DFT (r2SCAN) run on LiLu2Pt (Fm-3m), (111) surface finished: surface energy = 1.06 J/m²
DFT (r2SCAN) run on C15 HfW₂ (110) (Fd-3m, No. 227) finished: surface energy = 3.33 J/m²
DFT (r2SCAN) run on YScGe₂ (111) (Pmmn, No. 59) finished: surface energy = 1.00 J/m²
DFT (PBE) run on CsTi₃S₆ (2-1-11) (P-31m, No. 162) finished: surface energy = 0.29 J/m²
r2SCAN+rVV10 run on CaTh₄Co₄ (001) (Pmmn, No. 59), spin-paired calculation finished: surface energy = 0.55 J/m²
DFT (r2SCAN) run on YPd2Bi (Fm-3m), (110) surface finished: surface energy = 0.90 J/m²
r2SCAN+rVV10 run on Sc2Pt2Hg (Pmma), (001) surface finished: surface energy = 0.64 J/m²
r2SCAN+rVV10 run on CaThSi3 (Cmcm), (010) surface finished: surface energy = 0.67 J/m²